Compound & Space group & Case & Functional & Result \\
\hline
Ti$_{12}$ZnGa$_3$ & P4/mmm & $\mathrm{v_{Ti}}^{0}$ defect (site 2 of 5), 32-atom cell & SOGGA & DOS near E$_F$ (about ±0.4 eV) 1.153 states/eV per atom \\
HfZr$_5$C$_2$P$_2$ & Amm2 & - & HSEsol & DOS near E$_F$ (about ±0.4 eV) 0.339 states/eV per atom \\
Zr$_2$FeNi$_9$ & P4/mmm & - & GGA-PBEsol & DOS near E$_F$ (about ±0.4 eV) 0.522 states/eV per atom; electron spin polarization in an energy window around E$_F$ -23.95 %; highest spin moment of any atom 3.053 μB \\
L12 MnPt3 & Pm-3m & Ni substituting for Mn, 1 in 8 & HSE & DOS near E$_F$ (about ±0.4 eV) 0.532 states/eV per atom; highest spin moment of any atom 4.308 μB \\